* ordered InTe0.25Se0.75 (No. 156): r2SCAN+rVV10 volumetric mass density 5.53 g/cm3, signed distance to the hull of all other phases (positive above) 19 meV/atom, cohesive energy per atom 3.23 eV per atom
* BeGe3N3F5 (No. 162): vdW-DF-cx volumetric mass density 3.67 g/cm3, signed distance to the hull of all other phases (positive above) 93 meV/atom
* BaCuSi2O6 (I4/mmm): r2SCAN+U volumetric mass density 4.22 g/cm3, signed distance to the hull of all other phases (positive above) 7 meV/atom
* Y3Rh2 (No. 127): PBEsol volumetric mass density 7.12 g/cm3, signed distance to the hull of all other phases (positive above) 44 meV/atom, electronic density of states at the Fermi level N(EF) 0.64 per eV per atom
* Cs3KLi2(PO4)2 (P1): r2SCAN volumetric mass density 4.17 g/cm3, signed distance to the hull of all other phases (positive above) 32 meV/atom, cohesive energy per atom 4.64 eV per atom
* AgHg2BSe4 (No. 1), without spin polarization: r2SCAN+rVV10 volumetric mass density 7.39 g/cm3, cohesive energy per atom 2.88 eV per atom
* IrSi2 (C2/m): PBEsol volumetric mass density 9.37 g/cm3, signed distance to the hull of all other phases (positive above) 23 meV/atom, electronic density of states at the Fermi level N(EF) 0.14 per eV per atom
* GeW2AsSe4 (No. 174): r2SCAN volumetric mass density 7.40 g/cm3, signed distance to the hull of all other phases (positive above) 8 meV/atom, cohesive energy per atom 4.57 eV per atom
* MgBeS2 (No. 33): r2SCAN volumetric mass density 2.22 g/cm3, signed distance to the hull of all other phases (positive above) 55 meV/atom, cohesive energy per atom 4.25 eV per atom
* Hf2C (No. 164): r2SCAN volumetric mass density 12.41 g/cm3, cohesive energy per atom 7.51 eV per atom, electronic density of states at the Fermi level N(EF) 0.573 per eV per atom
* La3Sb2Se3 (P21/m): r2SCAN volumetric mass density 6.03 g/cm3, signed distance to the hull of all other phases (positive above) 78 meV/atom, cohesive energy per atom 4.90 eV per atom, electronic density of states at the Fermi level N(EF) 0.22 per eV per atom
* rock salt yttrium monosulfide (No. 225): r2SCAN+rVV10 volumetric mass density 4.81 g/cm3, cohesive energy per atom 6.02 eV per atom, electronic density of states at the Fermi level N(EF) 0.442 per eV per atom; vs experimental value: density = 4.92 g/cm³ (cubic)
* LiAlC (Pnma): r2SCAN volumetric mass density 2.55 g/cm3, signed distance to the hull of all other phases (positive above) -60 meV/atom, cohesive energy per atom 4.50 eV per atom
* Ni13Ir2O16 (No. 166): r2SCAN+U volumetric mass density 7.79 g/cm3, signed distance to the hull of all other phases (positive above) 100 meV/atom
* Na14Cd3Sb4O20 (No. 2): r2SCAN volumetric mass density 4.80 g/cm3, cohesive energy per atom 3.78 eV per atom
* CaCu3Pt2Ru2O12 (Pmmn): r2SCAN volumetric mass density 8.10 g/cm3, signed distance to the hull of all other phases (positive above) 40 meV/atom, cohesive energy per atom 4.69 eV per atom, electronic density of states at the Fermi level N(EF) 0.17 per eV per atom
* HgIn2SnP4 (No. 111): PBEsol volumetric mass density 5.54 g/cm3, signed distance to the hull of all other phases (positive above) 41 meV/atom, electronic density of states at the Fermi level N(EF) 0.00 per eV per atom
* MgW6O12 (No. 148): r2SCAN volumetric mass density 9.66 g/cm3, cohesive energy per atom 6.51 eV per atom
* Ag3Bi4O12 (R-3): r2SCAN volumetric mass density 8.28 g/cm3, signed distance to the hull of all other phases (positive above) 106 meV/atom, cohesive energy per atom 3.37 eV per atom, electronic density of states at the Fermi level N(EF) 0.29 per eV per atom
* Ba3Zr2O6 (I4/mmm): r2SCAN volumetric mass density 5.96 g/cm3, signed distance to the hull of all other phases (positive above) 102 meV/atom, cohesive energy per atom 6.31 eV per atom, electronic density of states at the Fermi level N(EF) 0.10 per eV per atom
* AlTa4S8 (R3m): r2SCAN volumetric mass density 6.71 g/cm3, signed distance to the hull of all other phases (positive above) 39 meV/atom, cohesive energy per atom 5.73 eV per atom
* Bi3ScTa12O36 (No. 6): r2SCANh volumetric mass density 8.72 g/cm3, signed distance to the hull of all other phases (positive above) 31 meV/atom
* CoPO2Cl3 (No. 14): r2SCAN+U+rVV10 volumetric mass density 2.70 g/cm3, signed distance to the hull of all other phases (positive above) 102 meV/atom
* MgTi4VC4N2 (P-3m1): r2SCAN volumetric mass density 4.81 g/cm3, signed distance to the hull of all other phases (positive above) 27 meV/atom, electronic density of states at the Fermi level N(EF) 0.17 per eV per atom